{"compound": "COOH adsorbed on Mo(110) precovered with 7.1 CO per nm²", "system": "1.12 nm² cell", "method": "rev-vdW-DF2", "shortest bond from adsorbate O to surface Mo [Å]": 2.17, "shortest bond from adsorbate C to surface Mo [Å]": 2.16, "longest O-C bond length within the adsorbate [Å]": 1.34, "O-H bond length within the adsorbate [Å]": 0.99}